Simulation summary

* Pt3NiSi4 (P21/m), (010) surface, 8.8 Å film: DFT (r2SCAN) surface energy 1.65 J/m²
* rhombohedral Si₄C (#160), (11-20) surface plane, film 3.5 angstroms in thickness: DFT (LDA) (remark: doubtful: it includes the strain energy of another functional's geometry) surface energy 0.83 J/m²